Simulation summary

crystal  space group  case  method  remark  result
the gas-phase reaction ZrCl3(NHtBu) → ZrCl3(NH2) + Me2C=CH2  -  -  CCSD(T)//PBE0-D3(BJ)  not checked against measurements  reaction enthalpy at 298 K 81.8 kJ/mol
OH-terminated amorphous SiO2 (4.1 OH nm⁻²)  -  reaction O-[C5H13O2Si]* + Mo(NtBu)2(NMe2)2 → O-Mo(NtBu)2(NMe2)* + [C5H13O2Si]NMe2 (Mo(NtBu)2(NMe2)2 = bis(tert-butylimido)bis(dimethylamido)molybdenum) at a full inhibitor layer of trimethoxy(propyl)silane (bound by Si(nPr)(OMe)3 + H* → SiC5H13O2* + CH4O; 2.8 per nm²), at a gas pressure of 10 Pa, in a 1.45 nm² simulation cell  transition-state theory on HSE06-D3(BJ)//r2SCAN+rVV10  not checked against measurements; from a constrained structure, not a true saddle; one patch of a glass that a learned potential made; the slab has a lower form; with estimated vibrations  Arrhenius activation energy Ea with the adsorbed state as initial state, T = 250 °C 5.12 eV; log10[k(250 °C)/s⁻¹] for the adsorbed precursor state reacting -41.6; log10 of the probability of reaction per gas-surface collision at 250 °C -54.6
Mo  Im-3m  interstitial Ar, under 1 bar of Ar, if no compound forms  RPBE on rescaled r2SCAN geometries  not checked against measurements  common logarithm of the equilibrium Ar-to-host atom ratio in solid solution at 100 °C -180.9; common logarithm of the equilibrium Ar-to-host atom ratio in solid solution at 400 °C -103.2; common logarithm of the equilibrium Ar-to-host atom ratio in solid solution at 800 °C -67.2
displacement of H2O from [Au(H2O)4]³⁺ by C3H4N2 to form [Au(C3H4N2)(H2O)3]³⁺ in aqueous solution  -  ligand, in any protonation state: pyrazole  ωB97M-V/SMD//B3LYP-D4 with 12 explicit outer waters plus a DLPNO-CCSD(T) correction found without them  the same calculation in ωB97M-V/SMD missed its lab check; the method's mean absolute error on like measurements is 2.3 log units  base-10 logarithm of the binding constant K at 25 °C 11.4
a-InZnO (In:Zn = 1:3)  -  In atom (bonded to 6 O at 2.13 to 2.25 Å), melt-quench model no. 1, without defects  HSE06 on r2SCAN geometries  such values missed their lab check, which had only other elements; a learned potential made the glass  QCC C_Q for In-115 66 MHz
additional zinc atom in the amorphous MgAl2O4 matrix  -  +2 charge state, average over supercells  r²SCAN  not checked against measurements; a learned potential made the glass; a lower path may be missing  migration barrier over 10 Å from the lowest-energy site 1.98 eV
polar Pca2₁ phase of ZrO2 with 12.5 cat.% Y and 12.5 cat.% Nb  -  no applied stress, random alloy modelled by one Zr24Y4Nb4O64 SQS, single-domain, axis convention: 1 the longest axis, 3 parallel to P on the fluorite-referenced branch  r²SCAN  not checked against measurements  elastic constant C11 277 GPa; elastic constant C22 353 GPa; elastic constant C33 349 GPa; elastic constant C23 111 GPa; elastic constant C13 74 GPa; elastic constant C12 99 GPa
polar orthorhombic (Pca21) HfO2 with V on 6.25% of the cation sites and N on 3.12% of the anion sites  -  no applied stress, one quasirandom Hf30V2O62N2 supercell, single-domain homogeneous reversal, Pbcm-mediated, O crossing from one side of the cation planes to the other  r2SCAN+rVV10  -  anion switching displacement relative to the cations (mean) 0.717 Å; average effective charge carried by an anion during switching -2.06 e
a free-standing (001) film of 8 cation layers cut from polar orthorhombic (Pca21) Hf0.5Zr0.5O2  -  polar axis c, Hf and Zr in alternate planes, with 2 H2O taken up on each face per 26 Å² cell, faces named by its polarization as cut  HSE06 on r2SCAN+rVV10 geometries  not checked against measurements; the film left that phase as it relaxed, and what it became depends on the search; sensitive to the arrangement of H  difference in vacuum energy level, positively poled face minus negatively poled face 0.00 eV
gaseous BH(NH2)  -  name: amidohydridoboron  ωB97M-V//ωB97X-D3(BJ)  -  change in cation energy upon geometry optimization from the neutral structure -1.14 eV
Ti2GeC MAX phase  P63/mmc  -  r2SCAN + Boltzmann transport with electron-phonon scattering  this method missed its lab check on Hall coefficients for a constant mean free path  ordinary RH (B ∥ a, B → 0, 295 K) -1.71 ×10⁻¹⁰ m³/C; initial slope dρ_H/dB of the ordinary Hall resistivity at 295 K for B ∥ c (negative if electron-like) 0.131 ×10⁻¹⁰ m³/C; ordinary RH at 295 K (low-field limit, directional average, negative if electron-like) -1.10 ×10⁻¹⁰ m³/C; μ_Hall (295 K, e-ph scattering only, from direction-averaged quantities) 5.9 cm2/V·s
isolated neutral Zr–Rh diatomic system  -  lowest-energy state found, with respect to the isolated atoms  scalar-relativistic LDA  not checked against measurements  V(r = 0.3 Å) 10662.6 eV; V(r = 0.35 Å) 7265.4 eV; V(r = 0.4 Å) 5127.6 eV; V(r = 0.45 Å) 3596.7 eV; V(r = 0.5 Å) 2597.4 eV; V(r = 0.6 Å) 1465.8 eV
Si2Cl6 on a-Si3N4 with 4.3 NH2 and 4.3 NH per nm²  -  molecularly adsorbed at 0.86 per nm²  HSE06-D3//r2SCAN+rVV10  not checked against measurements; one small patch, and a learned potential made the glass; the surface is metastable, as it has a lower form  adsorption energy E_ads (negative = exothermic) -1.30 eV
Li/Ta co-substituted wurtzite GaN with cation-site fractions of 8.33% Li and 8.33% Ta  -  unstressed, disorder represented by a single Ga40Li4Ta4N48 quasirandom cell  LDA  the same calculation in r2SCAN+rVV10 missed its lab check  high-frequency relative permittivity ε∞ perpendicular to c 6.19; high-frequency dielectric constant parallel to the c axis 6.59
CsCl-type RuAl(110) roughened by a compact island of about half a monolayer of its own atoms  -  101 Å² surface cell  r2SCAN + Boltzmann transport  this method missed its lab check on pure metals  surface diffuseness 1 − p (0 = fully specular) 0.747; one surface's contribution to (ρ − ρ0)d in a thick film, averaged over all current directions 8.15 μΩ cm nm; excess resistivity × film thickness per surface, thick-film limit, for current flow along [001] 4.12 μΩ cm nm; excess resistivity × film thickness per surface, thick-film limit, for current flow along [1-10] 12.17 μΩ cm nm
3C-carborundum  -  B replacing Si, 3C polytype, charge 0, spin 1/2, about C3v symmetry, nucleus: Si with 4 C at 1.86 to 1.90 Å, 1.86 Å from the atom with the most spin, mean of 3 alike  r2SCAN on HSE06 geometries  the isotropic part lacks core polarization  ²⁹Si Fermi contact term 25.9 MHz; axial component b of the ²⁹Si hyperfine tensor (A∥ = a + 2b) 0.57 MHz